First-principles data

an isolated pair of neutral Sc and Ba atoms, lowest electronic state found by scalar-relativistic r²SCAN => highest occupied orbital energy (0.25 Å apart) -5.10 eV, highest occupied orbital energy (0.3 Å apart) -5.23 eV, highest occupied orbital energy (0.35 Å apart) -4.55 eV, highest occupied orbital energy (0.4 Å apart) -5.22 eV, highest occupied orbital energy (0.45 Å apart) -3.18 eV, highest occupied orbital energy (0.5 Å apart) -3.59 eV
isolated S⁰–V⁰ atom pair, in the lowest electronic state located by scalar-relativistic r²SCAN => highest occupied orbital energy (0.2 Å apart) -5.37 eV, highest occupied orbital energy (0.25 Å apart) -1.63 eV, highest occupied orbital energy (0.3 Å apart) -4.82 eV, highest occupied orbital energy (0.35 Å apart) -4.66 eV, highest occupied orbital energy (0.4 Å apart) -4.86 eV, highest occupied orbital energy (0.45 Å apart) -3.47 eV
isolated Na⁰–Ca⁰ atom pair, in the lowest electronic state located by scalar-relativistic r²SCAN => highest occupied orbital energy (0.9 Å apart) -3.55 eV, highest occupied orbital energy (1 Å apart) -2.78 eV, highest occupied orbital energy (1.1 Å apart) -2.27 eV, highest occupied orbital energy (1.2 Å apart) -1.99 eV, highest occupied orbital energy (1.3 Å apart) -1.84 eV, highest occupied orbital energy (1.4 Å apart) -2.36 eV
an isolated pair of neutral Ga and Rh atoms, lowest electronic state found by scalar-relativistic r²SCAN => highest occupied orbital energy (0.7 Å apart) -4.70 eV, highest occupied orbital energy (0.8 Å apart) -4.64 eV, highest occupied orbital energy (0.9 Å apart) -4.49 eV, highest occupied orbital energy (1 Å apart) -4.36 eV, highest occupied orbital energy (1.1 Å apart) -4.16 eV, highest occupied orbital energy (1.2 Å apart) -3.81 eV
an isolated pair of neutral Kr and Rb atoms, lowest electronic state found by scalar-relativistic r²SCAN => highest occupied orbital energy (2.2 Å apart) -2.31 eV, highest occupied orbital energy (2.4 Å apart) -2.29 eV, highest occupied orbital energy (2.6 Å apart) -2.29 eV, highest occupied orbital energy (2.8 Å apart) -2.29 eV, highest occupied orbital energy (3 Å apart) -2.31 eV, highest occupied orbital energy (3.25 Å apart) -2.33 eV
isolated C⁰–Os⁰ atom pair, in the lowest electronic state located by scalar-relativistic r²SCAN => highest occupied orbital energy (1.1 Å apart) -4.84 eV, highest occupied orbital energy (1.2 Å apart) -5.16 eV, highest occupied orbital energy (1.3 Å apart) -5.25 eV, highest occupied orbital energy (1.4 Å apart) -5.21 eV, highest occupied orbital energy (1.5 Å apart) -5.17 eV
isolated S⁰–Bi⁰ atom pair, in the lowest electronic state located by scalar-relativistic r²SCAN => highest occupied orbital energy (0.7 Å apart) -2.67 eV, highest occupied orbital energy (0.8 Å apart) -2.60 eV, highest occupied orbital energy (0.9 Å apart) -2.60 eV, highest occupied orbital energy (1 Å apart) -2.64 eV, highest occupied orbital energy (1.1 Å apart) -2.73 eV, highest occupied orbital energy (1.2 Å apart) -2.83 eV
isolated Xe⁰–Hf⁰ atom pair, in the lowest electronic state located by scalar-relativistic r²SCAN => highest occupied orbital energy (1.5 Å apart) -3.52 eV, highest occupied orbital energy (1.6 Å apart) -3.10 eV, highest occupied orbital energy (1.8 Å apart) -2.98 eV, highest occupied orbital energy (2 Å apart) -3.05 eV, highest occupied orbital energy (2.2 Å apart) -2.97 eV, highest occupied orbital energy (2.4 Å apart) -2.99 eV
isolated Ni⁰–Nb⁰ atom pair, in the lowest electronic state located by scalar-relativistic r²SCAN => highest occupied orbital energy (0.25 Å apart) -4.29 eV, highest occupied orbital energy (0.3 Å apart) -4.52 eV, highest occupied orbital energy (0.35 Å apart) -4.13 eV, highest occupied orbital energy (0.4 Å apart) -3.38 eV, highest occupied orbital energy (0.45 Å apart) -2.86 eV, highest occupied orbital energy (0.5 Å apart) -3.41 eV
isolated Sb⁰–Xe⁰ atom pair, in the lowest electronic state located by scalar-relativistic r²SCAN => highest occupied orbital energy (0.8 Å apart) -3.59 eV, highest occupied orbital energy (0.9 Å apart) -2.58 eV, highest occupied orbital energy (1 Å apart) -2.73 eV, highest occupied orbital energy (1.1 Å apart) -3.01 eV, highest occupied orbital energy (1.2 Å apart) -3.20 eV, highest occupied orbital energy (1.3 Å apart) -3.32 eV
an isolated pair of neutral Ar and Se atoms, lowest electronic state found by scalar-relativistic r²SCAN => highest occupied orbital energy (1.8 Å apart) -5.30 eV, highest occupied orbital energy (2 Å apart) -5.48 eV, highest occupied orbital energy (2.2 Å apart) -5.64 eV, highest occupied orbital energy (2.4 Å apart) -5.60 eV, highest occupied orbital energy (2.6 Å apart) -5.70 eV, highest occupied orbital energy (2.8 Å apart) -5.79 eV
isolated B⁰–Pt⁰ atom pair, in the lowest electronic state located by scalar-relativistic r²SCAN => highest occupied orbital energy (0.5 Å apart) -3.66 eV, highest occupied orbital energy (0.6 Å apart) -3.64 eV, highest occupied orbital energy (0.7 Å apart) -3.51 eV, highest occupied orbital energy (0.8 Å apart) -3.97 eV, highest occupied orbital energy (0.9 Å apart) -4.40 eV, highest occupied orbital energy (1 Å apart) -4.57 eV